Q: What does DFT-r2SCAN give for PtRuNiTi (No. 47)?
A: The lightness (L*) is 85, the CIELAB a* is -1, the CIELAB b* (+ yellow, − blue) is 0.00 and the CIE 1976 a,b chroma is 2.

Q: What does DFT-r2SCAN give for W₄NbSc (No. 216)?
A: The lightness (L*) is 82, the CIELAB a* is -2, the CIELAB b* (+ yellow, − blue) is 0.00 and the CIE 1976 a,b chroma is 2.

Q: What does DFT-r2SCAN give for Au₂CuPt₃ (No. 164)?
A: The lightness (L*) is 85, the CIELAB a* is 0.00, the CIELAB b* (+ yellow, − blue) is 5 and the CIE 1976 a,b chroma is 5.

Task: estimate the DFT-r2SCAN result for Zn₉AgNi₂ (No. 123).
Answer: lightness (L*) 82, CIELAB a* 4, CIELAB b* (+ yellow, − blue) -3 and CIE 1976 a,b chroma 5